Task: estimate the r2SCAN result for tetragonal BaPt2P2 in P4/nmm.
Answer: unscreened Drude plasma frequency ħω_p 4.38 eV, lowest of the three principal unscreened plasma energies 1.83 eV, position of the lowest plasmon resonance 12.93 eV, solar energy absorption of an opaque layer 49 %, luminous transmittance T_lum for a 10 nm thin film 33 % and bandwidth of hyperbolic dispersion 0.32 eV

Task: estimate the r2SCAN result for hexagonal Y2RhSi3 in P6_3/mmc.
Answer: theoretical electronic band gap 0.00 eV